First-principles data

We ran B2GP-PLYP-D3(BJ)//ωB97X-D3(BJ) on gaseous Ir(OH)3 (name: trihydroxoiridium) (remark: not checked against measurements) and found that its vertical ionization energy is 8.87 eV, its adiabatic ionization energy is 8.72 eV, its vertical electron affinity is 0.29 eV, its adiabatic electron affinity is 1.20 eV and its anion vertical detachment energy is 2.27 eV.

When the reaction SiH2(g) + NH2* → NH(SiH3)* (insertion in a surface bond) at a surface Ga atom on H/GaN(0001), with the reaction site excluded from the H coverage (H on three top atoms in four, a neighbouring Ga bears H, 1.05 nm² cell) is calculated with HSE06-D3(BJ)//r2SCAN+rVV10 (remark: not checked against measurements; a higher saddle may lie on the way; the surface rearranged as it relaxed), the activation barrier (from the adsorbed state) is 3.47 eV and the reverse barrier is 2.72 eV.

We ran DFT (r2SCAN) on an O atom (bonded to 1 In, 1 Ga and 2 Zn at 1.91 to 2.23 Å) in a-InGaZnO4 obtained at a quenching rate of 270 K ps⁻¹ (defect-free, quenched sample 4) (remark: such values missed their lab check; a learned potential made the glass) and found that its quadrupole coupling C_Q of ¹⁷O is -1.75 MHz and its field-gradient asymmetry η is 0.87.

We ran HSE06 on r2SCAN geometries on an O atom (bonded to 2 In and 1 Zn; 2.58 Å from the defect) at interstitial H (charge -1; as H on metal; nearest metals In at 1.8 Å, Zn at 1.9 Å, In at 2.3 Å, Ga at 2.5 Å and Zn at 3.4 Å) in amorphous In-Ga-Zn-O (In:Ga:Zn = 5:1:3) (remark: such values missed their lab check; a learned potential made the glass; usually not the lowest form at this charge) and found that its quadrupole coupling C_Q of ¹⁷O is 5.41 MHz.